First-principles data

## CoAg4Sn (C2/m)
WC results
density of states N(E) averaged over approximately E_F ± 0.2 eV: 0.709 states/eV per atom
spin polarisation of the electronic states near the Fermi level: -52.59 %
maximum atom-resolved spin moment: 1.673 μB